Computed values

We ran OFR2 on Sc3Sb2Te (P-3m1) (at the lattice parameters of Y3Sb2Te) and found that its density of states within about 0.2 eV of the Fermi energy is 0.466 states/eV per atom.

We ran TM on anti-CdI2-type Ti2O (strained +6.75% in shear between [0001] and [1-100]) and found that its density of states within about 0.2 eV of the Fermi energy is 0.375 states/eV per atom, its average electron speed at the Fermi level is 3.784 10⁵ m/s, its energy difference ΔE with respect to the unstrained lattice is 18.72 meV per atom and its shear stress τ is 6.877 GPa.

When ScRhIn5 (P4/mmm) is calculated with DFT (PBEsol), the density of states within about 0.2 eV of the Fermi energy is 0.326 states/eV per atom, the Voigt–Reuss–Hill shear modulus is 34.65 GPa, the modulus of elasticity (Hill average) is 91.42 GPa, the C11 is 138.5 GPa, the C12 is 48.08 GPa and the C13 is 63.14 GPa.

When Pt2CuAl4 (R-3m) is calculated with DFT-LDA, the density of states within about 0.2 eV of the Fermi energy is 0.311 states/eV per atom.

We ran HSE06 hybrid DFT on YbHg2P2 (P-3m1) (remark: doubtful) and found that its density of states within about 0.2 eV of the Fermi energy is 0.027 states/eV per atom.

We ran DFT (PBEsol) on Ni2Cu (P-3m1) ((0001) biaxial strain, ε∥ = +1.5%, ε⊥ = 0) and found that its density of states within about 0.2 eV of the Fermi energy is 1.395 states/eV per atom, its average electron speed at the Fermi level is 2.394 10⁵ m/s, its spin polarization P close to the Fermi level is -69.30 %, its largest single-site spin moment (m_max) is 0.457 Bohr magnetons, its magnetocrystalline anisotropy per atom (positive favours an easy axis over an easy plane) is -0.075 meV per atom and its magneto-crystalline anisotropy energy (MAE) per volume (positive values favour an easy axis) is -1.096 MJ/m³.

When Ba2FePbO6 (Fm-3m) (under 3 GPa) is calculated with DFT (PBEsol) (remark: not the ground state), the density of states within about 0.2 eV of the Fermi energy is 0.149 states/eV per atom, the spin polarization P close to the Fermi level is -43.22 % and the largest single-site spin moment (m_max) is 2.590 Bohr magnetons.

When Zr3TiNb2Ge4 (Amm2) (+6.75% shear strain between [001] and [010]) is calculated with HSE06 hybrid DFT, the density of states within about 0.2 eV of the Fermi energy is 0.376 states/eV per atom, the energy difference ΔE with respect to the unstrained lattice is 25.67 meV per atom and the shear stress τ is 6.792 GPa.

We ran PBEsol+U on GdSn (Pm-3m) and found that its density of states within about 0.2 eV of the Fermi energy is 1.109 states/eV per atom, its average electron speed at the Fermi level is 4.326 10⁵ m/s, its spin polarization P close to the Fermi level is 53.13 % and its largest single-site spin moment (m_max) is 7.061 Bohr magnetons.

When ZnInF6 (R-3) is calculated with DFT (PBEsol), the density of states within about 0.2 eV of the Fermi energy is 1.054 states/eV per atom.

When Mo5Pd (P4/mmm) (at the lattice parameters of Ta5Pd) is calculated with DFT-LDA, the density of states within about 0.2 eV of the Fermi energy is 1.227 states/eV per atom.

We ran DFT (PBEsol) on Co4PtNi4 (I4/mmm) (uniaxial strain ∥ [100]: +1.2%) and found that its density of states within about 0.2 eV of the Fermi energy is 0.970 states/eV per atom, its spin polarization P close to the Fermi level is -61.86 %, its largest single-site spin moment (m_max) is 1.683 Bohr magnetons, its energy difference ΔE with respect to the unstrained lattice is 1.400 meV per atom and its uniaxial stress (tension positive) is 3.452 GPa.

When Ti2TaVGe2 (Immm) is calculated with r2SCAN+SOC, the density of states within about 0.2 eV of the Fermi energy is 0.513 states/eV per atom.

When LaCoSb (I4_1md) (at the lattice parameters of LaCoAs) is calculated with HISS, the density of states within about 0.2 eV of the Fermi energy is 0.386 states/eV per atom.

When UHg2 (P6/mmm) ((0001) biaxial strain, ε∥ = +3.6%, ε⊥ = 0) is calculated with r2SCAN meta-GGA, the density of states within about 0.2 eV of the Fermi energy is 0.924 states/eV per atom, the average electron speed at the Fermi level is 3.394 10⁵ m/s, the spin polarization P close to the Fermi level is 33.62 %, the largest single-site spin moment (m_max) is 2.749 Bohr magnetons, the energy difference ΔE with respect to the unstrained lattice is 59.72 meV per atom and the mean in-plane stress σ∥ (positive = tensile) is 6.075 GPa.

When BaLaTi2O6 (P4/mmm) (under 10 GPa) is calculated with SCAN, the density of states within about 0.2 eV of the Fermi energy is 0.254 states/eV per atom.